DFT results

Task: estimate the LAK on r2SCAN geometries result for an O atom (bonded to 1 In, 1 Ga and 1 Zn at 1.85 to 2.11 Å) in amorphous oxide with a metal composition of In:Ga:Zn = 1:3:6 (defect-free, quenched sample 8) (remark: such values missed their lab check; a learned potential made the glass).
Answer: quadrupole coupling C_Q of ¹⁷O 3.02 MHz